DFT results

## Ti3C2N (Immm, No. 71)
r2SCAN results
coherence length without defects in r2SCAN: 1265 nm
London penetration depth without defects in r2SCAN: 43 nm
product of λ and the phonons' mean square energy in r2SCAN: 1125 meV²
logarithmic mean energy of the phonons that couple: 45.8 meV

## Sn2InFe3 (P6/mmm, No. 191), (10-10) face
r2SCAN results
work function: 4.42 eV